Calculated properties

MS1 predicts that VScO4 (space group P2/c) (remark: doubtful: it includes the strain energy of another functional's geometry) has a formation energy per atom of -3.0 eV atom⁻¹.

PBEsol predicts that an antimony substitutional on bismuth in Bi2Pd3S2 (space group I2_13) (1 out of 8) has an electronic DOS in a window of about ±0.4 eV centered on the Fermi energy of 0.282 states/eV per atom.